First-principles data

Formula; Case; Method; Remark; ¹⁷O NMR quadrupolar coupling parameter C_Q [MHz]
a-InGaZnO4 (cooling rate 3 K/ps); O atom (bonded to 1 Ga and 3 Zn at 1.89 to 2.06 Å), quenched structure 1, no defects; r²SCAN with semicore states; "such values missed their lab check; a learned potential made the glass; the sign means little, as η is near 1"; 2.24